DFT results

1. elementary step CHOH* → CH* + OH* on Al-terminated γ-phase TiAl(110): rev-vdW-DF2 (remark: not checked against measurements) reaction energy E_rxn, non-interacting separate adsorbates -2.08 eV
2. gaseous AlH(vinyl), name: hydrido(vinyl)aluminium: r2SCAN-D4//ωB97X-D3(BJ) (remark: not checked against measurements) vertical ionization energy 7.53 eV, adiabatic IE 6.78 eV, vertical electron affinity 0.65 eV, adiabatic electron affinity EA_ad 0.92 eV, first VDE of the corresponding monoanion 1.22 eV
3. zinc- and oxygen-doped cubic rocksalt AlN (2.08% of cation sites and 2.08% of anion sites, respectively), zero pressure, one Al₄₇ZnN₄₇O SQS: LDA (remark: the same calculation in r2SCAN+rVV10 missed its lab check) ΔE relative to wurtzite 205.6 meV per formula unit
4. Ir (space group Fm3̄m), ledge along [010] on the (100)-oriented surface, unreconstructed, monatomic step, from vicinal (701), terrace width 13.4 Å: LDA on rescaled PBEsol geometries (remark: such dipoles came out smaller than the few measured ones) dipole moment per step-edge period μ_step (positive for a work function decrease) 0.255 D
5. thermal ALD of IrAl on Al/Ir-terminated IrAl(110) from Ir(acac)(CO)2, then Al(N(CH3)2)3, then H2, doses: 10 Pa for 2 s then 100 Pa for 10 s then 100 Pa for 10 s, with 5 s purges, acac: acetylacetonate: a mean-field microkinetic model on r2SCAN+rVV10//rev-vdW-DF2 (worse than guessing on published processes) (remark: this model missed its lab check; growth from the precursor alone may be false; the model has no sink for the precursor's carbon, so any that stays limits growth; no growth of IrAl, with solid Al2O3 favoured; that may be false, as this functional puts deposition too far uphill; not yet steady) net Al GPC at 100 °C 0.00 atoms/nm², net Ir GPC at 100 °C 0.00 atoms/nm², net Al GPC at 200 °C 0.00 atoms/nm², net Ir GPC at 200 °C 0.0085 atoms/nm²
6. isolated neutral N–Tl atom pair, lowest-lying electronic state obtained: scalar-relativistic r2SCAN ε_HOMO(R = 0.2 Å) -3.34 eV, ε_HOMO(R = 0.25 Å) -3.55 eV, ε_HOMO(R = 0.3 Å) -5.32 eV, ε_HOMO(R = 0.35 Å) -6.11 eV, ε_HOMO(R = 0.4 Å) -6.32 eV, ε_HOMO(R = 0.45 Å) -6.77 eV
7. SiOₓ glass (x = 1.5, simulated as Si₄₄O₆₆), reaction Si-O + H2O → Si-OH + H-O of one molecule with one Si-O bond, at one 1.65 Å bond picked for a low transition state, with the attacked Si bonded to 3 O and 1 Si, and the leaving O to 2 Si at an angle of 121° to the bond, before the molecule comes: r2SCAN+rVV10 (remark: the glass is a bond-switching model) q_Bader(attacked Si) 2.49 e, leaving O Bader charge -1.63 e
8. amorphous InGaZnO4 (cooled at 270 K/ps), O atom (bonded to 3 In and 1 Ga at 1.98 to 2.25 Å), defect-free, quenched sample 5: LAK on r2SCAN geometries (remark: such values missed their lab check; a learned potential made the glass; the sign means little, as η is near 1) nuclear quadrupole coupling constant C_Q of ¹⁷O -1.09 MHz